First-principles data

crystal  space group  system  functional  remark  result
non-crystalline Ga-Zn oxide of metal composition Ga:Zn = 1:1  -  O atom (neighbours Ga at 1.88 Å (which has 4 O), Ga at 1.91 Å (4 O), Zn at 2.13 Å (4 O), Zn at 2.28 Å (4 O); 2.75 Å from the defect) at interstitial H (charge -1; as H on metal; nearest metals Zn at 1.6 Å, Ga at 2.6 Å, Zn at 2.6 Å, Zn at 3.0 Å and Ga at 3.1 Å)  r²SCAN  such values missed their lab check; a learned potential made the glass; usually not the lowest form at this charge; the sign means little, as η is near 1  nuclear quadrupole coupling constant C_Q of ¹⁷O -3.51 MHz; asymmetry parameter of the nuclear quadrupole interaction 0.95
reaction of H<sub>2</sub>O<sub>2</sub> with In(OH)<sub>2</sub>(SbH<sub>2</sub>)(H<sub>2</sub>O) in water to give H<sub>2</sub>O and In(OH)<sub>2</sub>(OSbH<sub>2</sub>)(H<sub>2</sub>O)  -  in pure water, 1 M undissociated molecules, continuum solvation only  ωB97M-V/C-PCM//B3LYP-D4  checked against only a few measurements  Gibbs free energy change for the reaction at 25 °C -270.0 kJ/mol
4H-SiC  P63mc  interstitial Ti, 4H polytype, charge +3, spin 1/2, about Cs symmetry  DD-PBE0 on HSE06 geometries  -  N↑ − N↓ summed over all C atoms 0.25 electrons; N↑ − N↓ summed over all Si atoms 0.14 electrons; N↑ − N↓ summed over all Ti atoms 0.61 electrons
P42/nmc tetragonal HfO<sub>2</sub>, Sm on 18.8% of cation sites, compensating O vacancies on 4.69% of O sites  -  unstressed, disorder represented by a single Hf<sub>26</sub>Sm<sub>6</sub>O<sub>61</sub> quasirandom cell  r2SCAN+rVV10  not checked against measurements; the tetragonal cell is distorted, and is tetragonal only on average; nearer to cubic than to tetragonal  pseudocubic short-axis length 5.141 Å; middle pseudocubic lattice parameter 5.142 Å; longest edge of the pseudocubic cell 5.150 Å
dissociation of gaseous B(SiCl<sub>3</sub>)Cl<sub>2</sub> into BCl<sub>2</sub> and SiCl<sub>3</sub>  -  -  B2GP-PLYP-D3(BJ)//ωB97X-D3(BJ)  not checked against measurements  BDE(0 K) 3.70 eV
Al<sub>3</sub>Sc  Pm-3m  unsupported (100) film with a thickness of 0.61 nm, made, 3 atomic planes, Al termination on each side, ordered N adsorption on the top surface at 6 atoms nm⁻²  RPBE on rescaled r2SCAN geometries  not checked against measurements  E<sub>ads</sub> per N atom (vs. ½ N<sub>2</sub>, negative = exothermic, ZPE excluded) -0.62 eV
SiCl<sub>2</sub> on Mo(110)  -  -  r2SCAN+rVV10//rev-vdW-DF2  the same calculation in rev-vdW-DF2 missed its lab check on binding energies  harmonic free energy of adsorption at 10 Pa and 200 °C -2.18 eV; harmonic free energy of adsorption at 10 Pa and 300 °C -1.93 eV; harmonic free energy of adsorption at 10 Pa and 400 °C -1.67 eV
As vacancy near the interface of Al<sub>2</sub>O<sub>3</sub> on cation-terminated In<sub>0.5</sub>Ga<sub>0.5</sub>As(001)  -  in the In<sub>0.5</sub>Ga<sub>0.5</sub>As slab, 4.8 Å away from its lower cation-terminated (001) boundary with Al<sub>2</sub>O<sub>3</sub> (interface no. 2), bonded neighbours 2 Ga and 2 In  TASK  one site in one model; one charge is only metastable; the defect moves or rebonds away from this site; not converged with the cell's size; the same calculation in HSE06 missed its lab check  -1/-3 trap level above the In<sub>0.5</sub>Ga<sub>0.5</sub>As valence band edge 1.14 eV
hcp Os(0001)/fcc Ir(111) interface  -  lowest layer listed first, strain within 0.4%, close-packed rows parallel  r2SCAN + Landauer transport  this method missed its lab check; an idealized interface  specific resistance 0.339 fΩ m²; mean probability of electron backscattering into the lower Os for incidence from that side 26.6 %; mean electron reflectance for downward incidence from the upper Ir 43.8 %; ballistic Landauer conductance per unit area 1.039 ×10¹⁵ S/m²
β-Si<sub>3</sub>N<sub>4</sub>(0001) with 6.0 OH/nm² and 6.0 NH/nm²  -  bis(ethylcyclopentadienyl)ruthenium adsorbed on a full inhibitor layer of (dimethylamino)trimethylsilane (bound by SiMe3(NMe2) + H* → SiC3H9* + C2H7N; 2.0 per nm²), less one molecule per cell,, surface cell area 1.50 nm², p = 10 Pa  transition-state theory on ωB97M-V//r2SCAN+rVV10  not checked against measurements; the slab has a lower form; with estimated vibrations  log10 of the equilibrium fractional coverage of the molecular (non-dissociated) precursor state at 250 °C, ignoring its reactions -3.3
elementary step MoOI* → MoO* + I* on Si-terminated MoSi<sub>2</sub>(10-11) (hexagonal phase)  -  -  r2SCAN+rVV10//rev-vdW-DF2  this method puts whole depositions too far uphill; the surface itself rearranges  reaction energy relative to isolated adsorbed species, without coadsorbate interactions 0.27 eV
the reaction CH3CH(CH3)OH* → CH3CH(CH3)O* + H* on Si-terminated C49-TiSi2(021) (axes a < c < b)  -  -  RPBE//rev-vdW-DF2  not checked against measurements  reaction energy relative to isolated adsorbed species, without coadsorbate interactions -1.01 eV
gas-phase DI process e⁻ + IrF<sub>2</sub>(OH) → 2e⁻ + IrF<sub>2</sub>⁺ + OH  -  -  ωB97M-V//ωB97X-D3(BJ)  not checked against measurements  thermochemical threshold at 0 K 13.14 eV
amorphous SiO<sub>2</sub> surface with an OH density of 4.1 nm⁻²  -  reaction O-H* + Hf(NEtMe)4 → O-Hf(NEtMe)3* + HNEtMe (Hf(NEtMe)4 = tetrakis(ethylmethylamido)hafnium) at a full inhibitor layer of butylphosphonic acid (bound by BuPO3H2 + OH* → PC4H10O3* + H2O; 3.4 per nm²), less one molecule per cell,, surface cell area 1.45 nm², p = 10 Pa  transition-state theory on rev-vdW-DF2//r2SCAN+rVV10  not checked against measurements; an unconfirmed saddle; one patch of a glass that a learned potential made; the separated products may be too high; the slab has a lower form; with estimated vibrations  base-10 logarithm of the per-site net rate in s⁻¹ at 150 °C, assuming no competing reactions -3.6; base-10 logarithm of the per-site net rate in s⁻¹ at 250 °C, assuming no competing reactions -4.5; base-10 logarithm of the per-site net rate in s⁻¹ at 350 °C, assuming no competing reactions -5.0
gas-phase ion-pair formation e⁻ + AsH2(OMe) → AsH2⁻ + OCH3⁺ (rearranged) + e⁻  -  -  ωB97M-V//ωB97X-D3(BJ)  not checked against measurements  thermochemical threshold at 0 K 8.75 eV
SiHCl<sub>2</sub> on Ni(111)  -  -  rev-vdW-DF2  this method missed its lab check; some starts fell apart, so it may be short-lived  formation energy relative to HCl(g), SiH<sub>4</sub>(g) and H<sub>2</sub>(g) -2.94 eV
amorphous InGaZnO_x (In/Ga/Zn molar ratio 5/1/3)  -  O atom (neighbours In at 2.11 Å (which has 5 O), In at 2.14 Å (5 O), In at 2.14 Å (5 O); 2.38 Å from the defect) at an O vacancy (charge +1; the missing O was bonded to 3 In and 1 Zn; nearest metals Zn at 1.8 Å, In at 2.1 Å, In at 2.2 Å, In at 2.8 Å and Zn at 3.0 Å)  HSE06 on r2SCAN geometries  a learned potential made the glass; it may ionize in a larger cell; this form is never the stable one in HSE06  integrated s spin density within the atom's PAW sphere 0.009 electrons; p component of the local spin magnetization in the PAW sphere 0.030 electrons
gas-phase dissociation BMe(OEt)⁻ → B(OEt) + CH3⁻  -  -  ωB97M-V//ωB97X-D3(BJ)  not checked against measurements  dissociation energy D_0 2.42 eV
CCCHO(ads) → CHCC(ads) + O(ads) on the Rh(211) surface  -  -  rev-vdW-DF2  this method missed its lab check  intrinsic activation energy of the surface step, from the adsorbed reactant 1.02 eV
gas-phase reaction Co(CO)2(NO)(thf) → Co(CO)2(NO) + THF  -  thf: tetrahydrofuran  a collision-limit estimate on PBE0-D3(BJ)  not checked against measurements  maximum possible log10 k∞ at 200 °C, k∞ in s⁻¹ 10.8; maximum possible log10 k∞ at 300 °C, k∞ in s⁻¹ 12.2; maximum possible log10 k∞ at 400 °C, k∞ in s⁻¹ 13.1
Al(CH<sub>3</sub>)ClI* → Al(CH<sub>3</sub>)Cl* + I* step on the Al-terminated γ-TiAl(110) slab  -  -  rev-vdW-DF2  this method missed its lab check  intrinsic activation energy of the surface step, from the adsorbed reactant 0.02 eV; transition-state energy relative to the gas-phase reactant -1.80 eV
reaction AlH3(N(CH3)3)* → AlH3* + N(CH3)3* on Al-terminated θ-CuAl2(001)  -  -  harmonic transition-state theory on RPBE//rev-vdW-DF2  -  log10 k<sub>f</sub>(200 °C) in s⁻¹ 6.7; log10 k<sub>f</sub>(300 °C) in s⁻¹ 7.9; log10 k<sub>f</sub>(400 °C) in s⁻¹ 8.8; base-10 logarithm of the per-site reverse rate constant in s⁻¹ at 300 °C and unit coverages 10.7; log10 of the fraction of gas-phase collisions with the surface that lead to reaction at 300 °C -1.3
Zn/Si co-substituted wurtzite AlN with cation-site fractions of 16.7% Zn and 16.7% Si  -  (0001) epitaxial film, +3% biaxial strain, alloy modeled by one Al<sub>32</sub>Zn<sub>8</sub>Si<sub>8</sub>N<sub>48</sub> SQS  r2SCAN+rVV10  this method missed its lab check  electromechanical coupling coefficient k_t² 9.9 %
Ga<sub>2</sub>O<sub>3</sub> in the amorphous phase  -  Ga atom (bonded to 4 O; 3.69 Å from the defect) at an O vacancy holding one H (charge +1; as H on metal; the missing O was bonded to 3 Ga; nearest metals Ga at 1.8 Å, Ga at 2.0 Å, Ga at 2.3 Å, Ga at 3.1 Å and Ga at 3.2 Å)  r²SCAN  such values missed their lab check; a learned potential made the glass  quadrupole interaction constant C_Q of the ⁷¹Ga nucleus -16.6 MHz; asymmetry parameter of the nuclear quadrupole interaction 0.70